r2SCAN+SOC run on Ti2AuB2 (Cmmm) finished: heat of formation = -0.82 eV atom⁻¹
DFT-HSE06 run on fluorite-type PtGa2 (Fm-3m), +2% uniaxial strain along [001] finished: lowest ω_opt(Γ) (< 0 if imaginary) = 160.7 cm-1
DFT (LDA) run on Sc2In2AlN5 (R-3m) finished: harmonic average of the effective mass of holes over crystal directions = 0.645 m₀
DFT-r2SCAN run on alpha-ThSi2-type lanthanum digermanide (I4_1/amd) finished: crystallographic density D_x = 6.525 g/cm3, average nearest-neighbour interatomic distance = 2.793 Å, a-axis lattice constant = 4.302 Å, c lattice constant = 15.63 Å, ⟨d⟩ from the Ge site to its 3 NNs = 2.545 Å [measured: density = 7.059 g/cm³ (α-ThSi2 type, pycnometric), a = 4.321, c = 14.209 Å (α-ThSi2 type)]
r2SCAN+SOC run on WAlSe4 (Cmmm) finished: electronic density of states near the Fermi level (within about 0.4 eV) = 0.593 states/eV per atom
PET-MAD-S 1.6 (machine-learned potential) run on CaLaMg4As4 (C2/m) finished: arithmetic mean of the Voigt and Reuss shear moduli = 36.42 GPa, aggregate Young's modulus Y (VRH) = 89.75 GPa, max. Γ phonon freq. (computed cell) = 313.3 cm-1, CaMg2As2–LaMg2As2 mixing energy (P-3m1 endmembers as reference) = -9.850 meV/atom, Poisson's ratio (Hill) = 0.232, longitudinal acoustic velocity (polycrystalline average) = 5.106 km/s
DFT-r2SCAN run on CsRbTe (P4_2/mmc) finished: volume = 56.4 Å³ per atom
DFT-PBEsol run on CdBe4S2Se3 (Imm2) finished: volume = 17.6 Å³ per atom